First-principles data

| Formula | Case | Method | Remark | Result |
|---|---|---|---|---|
| reaction Rh(cod)(Cp)* + O* → Rh(cod)* + cyclo[CH(O)CHCHCHCH]* on Rh(211) precovered with 7.9 O per nm² | 1.78 nm² cell, cod: 1,5-cyclooctadiene | harmonic transition-state theory on RPBE//rev-vdW-DF2 | the surface itself rearranges; the layer rearranges into a higher form than its reference, and a lower one may exist; an adsorbate's ring lies on the surface, and has nearly left its metal; the barrier may be too high, as the path starts above the reactants' lowest state; the barrier may be too low, as DFT didn't follow the whole path; DFT didn't follow the whole path; may be too fast, as any rise to the separated fragments isn't counted | log10(kf/s⁻¹) at 200 °C, per site at unit coverages 3.3; log10(kf/s⁻¹) at 300 °C, per site at unit coverages 5.2; log10(kf/s⁻¹) at 400 °C, per site at unit coverages 6.5 |
| surface decomposition of MoOCl3* to MoCl3* + O* on the Si termination of Mo5Si3(110) | - | harmonic transition-state theory on rev-vdW-DF2 | this method missed its lab check on barriers; a bond is so stretched that an adsorbate may be little more than its pieces; the barrier may be far too high, as the path may not begin at the reactant's lowest pose | log10 of the forward rate coefficient in s⁻¹ at 200 °C 5.5; log10 of the forward rate coefficient in s⁻¹ at 300 °C 6.8; log10 of the forward rate coefficient in s⁻¹ at 400 °C 7.7 |
| the reaction ScBr2* + H* → ScBr* + HBr* on Sc/Si-terminated ScSi(010) (axes c < a < b) | - | harmonic transition-state theory on RPBE//rev-vdW-DF2 | no saddle, and the path may rise further | log10(kf/s⁻¹) at 200 °C, per site at unit coverages -21.7; log10(kf/s⁻¹) at 300 °C, per site at unit coverages -15.4; log10(kf/s⁻¹) at 400 °C, per site at unit coverages -10.9 |
| surface reaction Ni(tmeda)Cl2(a) + AlH3(a) → Ni(tmeda)Cl(a) + AlH3Cl(a) on a slab of Al-terminated Ni2Al3(10-11) | tmeda: tetramethylethylenediamine | harmonic transition-state theory on RPBE//rev-vdW-DF2 | an earlier saddle may be higher | log10(kf/s⁻¹) at 200 °C, per site at unit coverages 6.6; log10(kf/s⁻¹) at 300 °C, per site at unit coverages 7.7; log10(kf/s⁻¹) at 400 °C, per site at unit coverages 8.5; log10(k_rev/s⁻¹) at 300 °C, per site at unit coverages 1.5 |
| reaction Ir(cod)(Cp)* → Ir(cod)* + (Cp)* on Ir(211) precovered with 7.7 NH per nm² | 1.82 nm² cell, cod: 1,5-cyclooctadiene | harmonic transition-state theory on optB88-vdW//rev-vdW-DF2 | the same calculation in rev-vdW-DF2 missed its lab check on clean surfaces' barriers; an adsorbate's ring lies on the surface, and has nearly left its metal; a lower path may have been missed; DFT didn't follow the whole path; may be too fast, as any rise to the separated fragments isn't counted | log10 of the forward rate coefficient in s⁻¹ at 200 °C -3.5; log10 of the forward rate coefficient in s⁻¹ at 300 °C -0.4; log10 of the forward rate coefficient in s⁻¹ at 400 °C 1.7 |
| reaction Mo(N(CH3)2)3* → Mo(N(CH3)2)2* + N(CH3)2* on Mo/Si-terminated tetragonal MoSi2(110) | - | harmonic transition-state theory on r²SCAN+rVV10//rev-vdW-DF2 | the same calculation in rev-vdW-DF2 missed its lab check on barriers | log10 of the forward rate coefficient in s⁻¹ at 200 °C 2.1; log10 of the forward rate coefficient in s⁻¹ at 300 °C 3.9; log10 of the forward rate coefficient in s⁻¹ at 400 °C 5.1; log10(k_rev/s⁻¹) at 300 °C, per site at unit coverages 4.0 |
| H loss from adsorbed SiH2I2 to give SiHI2* and H* on the Co/Si termination of CoSi(100) after preadsorption of 5.1 I atoms nm⁻² | simulation cell of 1.17 nm² in the surface plane | harmonic transition-state theory on optB88-vdW//rev-vdW-DF2 | the same calculation in rev-vdW-DF2 missed its lab check on clean surfaces' barriers; it may split as it lands; the layer rearranges into a higher form than its reference, and a lower one may exist; the search may have missed a lower arrangement of the layer | log10 of the forward rate coefficient in s⁻¹ at 200 °C 7.2; log10 of the forward rate coefficient in s⁻¹ at 300 °C 8.1; log10 of the forward rate coefficient in s⁻¹ at 400 °C 8.8 |
| the reaction SiH3CH3* → CH3* + SiH3* on Si-terminated C54-TiSi2(111) precovered with 10.3 Cl per nm² | 1.36 nm² cell | harmonic transition-state theory on optB88-vdW//rev-vdW-DF2 | the same calculation in rev-vdW-DF2 missed its lab check on clean surfaces' barriers; the surface itself rearranges; the layer rearranges into a lower form than its reference; the layer has a lower arrangement that the search missed; the barrier may be too high, as the path starts above the reactants' lowest state; counts from the reactant's rearranged layer; the top may be too high, as its layer is in a higher form than the reactant's; may include a further rebuilding of the surface | log10 of the forward rate coefficient in s⁻¹ at 200 °C -22.0; log10 of the forward rate coefficient in s⁻¹ at 300 °C -16.4; log10 of the forward rate coefficient in s⁻¹ at 400 °C -12.4 |
| CH3CH2C* dissociation to CH3CHC* + H* on the (110) face of Al-terminated D0₂₃ (ZrAl3-type) ZrAl3 | - | harmonic transition-state theory on r²SCAN+rVV10//rev-vdW-DF2 | the same calculation in rev-vdW-DF2 missed its lab check on barriers | log10 of the forward rate coefficient in s⁻¹ at 200 °C 7.2; log10 of the forward rate coefficient in s⁻¹ at 300 °C 8.1; log10 of the forward rate coefficient in s⁻¹ at 400 °C 8.7; log10(k_rev/s⁻¹) at 300 °C, per site at unit coverages 8.8 |
| reaction Al(N(CH3)2)3Cl* → Al(N(CH3)2)2Cl* + N(CH3)2* on Al/Cu-terminated η2-CuAl(001) (axes b < c < a) | - | harmonic transition-state theory on rev-vdW-DF2 | this method missed its lab check on barriers; DFT didn't follow the whole path | log10 of the forward rate coefficient in s⁻¹ at 200 °C 5.0; log10 of the forward rate coefficient in s⁻¹ at 300 °C 6.4; log10 of the forward rate coefficient in s⁻¹ at 400 °C 7.5; log10(k_rev/s⁻¹) at 300 °C, per site at unit coverages 3.1 |
| the reaction BHI2* → BHI* + I* on Mo(111) | - | harmonic transition-state theory on optB88-vdW//rev-vdW-DF2 | the same calculation in rev-vdW-DF2 missed its lab check on barriers; the saddle is mainly another motion than the bond's breaking; a reactant or product has no intact minimum; further bonds break past the saddle | log10 of the forward rate coefficient in s⁻¹ at 200 °C 12.2; log10 of the forward rate coefficient in s⁻¹ at 300 °C 12.2; log10 of the forward rate coefficient in s⁻¹ at 400 °C 12.3; log10 of the reaction probability per gas-surface collision at 300 °C 0.0 |
| the reaction CH3C(CH2)NCCHN* → CH3C(CH)NCCHN* + H* on Co/Si-terminated CoSi2(110) | - | harmonic transition-state theory on optB88-vdW//rev-vdW-DF2 | the same calculation in rev-vdW-DF2 missed its lab check on barriers | log10 of the forward rate coefficient in s⁻¹ at 200 °C 10.4; log10 of the forward rate coefficient in s⁻¹ at 300 °C 10.9; log10 of the forward rate coefficient in s⁻¹ at 400 °C 11.3; log10(k_rev/s⁻¹) at 300 °C, per site at unit coverages 9.5 |